Simulation summary

* β-SiC, H_i–B_C complex, 3C polytype, charge +1, spin 1/2, about C2v symmetry, nucleus: C with 4 Si at 1.88 to 1.90 Å, 3.1 Å from the atom with the most spin, mean of 2 alike: DD-PBE0 on HSE06 geometries (remark: probably depends on the cell's size) isotropic ¹³C hyperfine coupling a 7.35 MHz, axial ¹³C hyperfine coupling b (A∥ = a + 2b) 7.62 MHz, net spin on the atom (in its Voronoi cell) 0.069 electrons